At the r²SCAN + T-matrix and Boltzmann transport level, a W-on-Al substitution in wurtzite AlN (P63mc) (1×10²⁰ defects per cm³ in the +2 charge state, 1 unpaired spin each, without phonon-carrier scattering, isotropic average) (remark: this method missed its lab check on dopants that give free carriers; leaves out scattering by the defect's spin or reorientation; the force constants are rough) shows a phonon thermal conductivity at 300 K with the defect's mass mismatch but unchanged force constants of 122 W/m-K.